Computed values

Heusler MnFe2Si, biaxially strained by +1.5% in the (001) plane by DFT (PBEsol) -> DOS near E_F (about ±0.2 eV) 0.878 states/eV per atom, mean Fermi speed 1.419 10⁵ m/s, spin polarization near the Fermi level 95.84 %, largest atomic spin magnetic moment 2.343 Bohr magnetons, strain energy E_s 0.490 meV atom⁻¹, mean in-plane stress σ_∥ (positive = tensile) 2.188 GPa